Computed values

RuSi (Pm-3m, No. 221), under uniaxial tension along [211], all other stress components relaxed
functional: r²SCAN
remark: past the first instability in r2SCAN
Ru-Si bond length (most elongated bond of this type) under a tensile strain of 22.5%: 3.115 Å
Ru-Si bond length (most elongated bond of this type) under a tensile strain of 25%: 3.182 Å
Ru-Si bond length (most elongated bond of this type) under a tensile strain of 27.5%: 3.249 Å